Calculations on the reaction O-H* + SiMe(NMe2)3 → O-SiMe(NMe2)2* + HNMe2 (SiMe(NMe2)3 = tris(dimethylamino)(methyl)silane) on a-HfO2 (6.7 OH/nm²) (1.19 nm² supercell, gas pressure 10 Pa) with transition-state theory on optB88-vdW//r2SCAN+rVV10 (remark: not checked against measurements; one patch of a glass that a learned potential made) yield an Arrhenius-form activation energy for release of the gaseous product from the surface at 250 °C of 0.54 eV and a base-10 logarithm of the product desorption rate constant in s⁻¹ at 250 °C of 10.7.
With transition-state theory on HSE06-D3(BJ)//r2SCAN+rVV10, we obtain for the reaction C6H6N* + H* → aniline at a full inhibitor layer of aniline (bound by aniline + OH* → C6H6N* + H2O; 4.2 per nm²) on native copper oxide modeled as Cu2O(100) with 5.6 bridging OH nm⁻² (in-plane cell area 1.43 nm²) (remark: r2SCAN+rVV10 missed its lab check on layers' densities and losses) an Arrhenius-form activation energy for release of the gaseous product from the surface at 250 °C of 1.98 eV and a base-10 logarithm of the product desorption rate constant in s⁻¹ at 250 °C of -0.6.
Calculations on the reaction [C8H17S]* + MoO2Cl2 → Cl* + [C8H17S]MoO2Cl at a full inhibitor layer of 1-octanethiol (bound by OctSH + OH* → C8H17S* + H2O; 4.5 per nm²), less one molecule per cell, on a-Al2O3 (7.2 OH/nm²) (1.11 nm² supercell, gas pressure 10 Pa) with transition-state theory on optB88-vdW//r2SCAN+rVV10 (remark: not checked against measurements; one patch of a glass that a learned potential made; the slab has a lower form; with estimated vibrations) yield an Arrhenius-form activation energy for release of the gaseous product from the surface at 400 °C of 1.57 eV and a base-10 logarithm of the product desorption rate constant in s⁻¹ at 400 °C of 7.6.
Calculations on the reaction O-H* + Ru(EtCp)(NC4H4) → O-Ru(EtCp)* + pyrrole (Ru(EtCp)(NC4H4) = (ethylcyclopentadienyl)(pyrrolyl)ruthenium) at a full inhibitor layer of acetic acid (bound by AcOH + OH* → C2H3O2* + H2O; 0.7 per nm²) on methylated a-SiO2 slab modeling SiOCH, bearing 2.8 Si-CH3 groups and 1.4 OH groups per nm² (1.45 nm² supercell, gas pressure 10 Pa) with transition-state theory on ωB97M-V//r2SCAN+rVV10 (remark: not checked against measurements; one patch of a glass that a learned potential made; the slab may have a lower form; with estimated vibrations) yield an Arrhenius-form activation energy for release of the gaseous product from the surface at 250 °C of 0.75 eV and a base-10 logarithm of the product desorption rate constant in s⁻¹ at 250 °C of 10.2.